First-principles data

hexagonal Ge₂Sb₂Te₅ (P-3m1)
functional: HSEsol
computed smallest valence-to-conduction band gap at the same k-point: 0.635 eV
measured: optical gap = 0.5 eV (hexagonal)

orthorhombic CrVO₃F (Cmcm)
functional: PBE+U
formation energy per atom: -2.6 eV/atom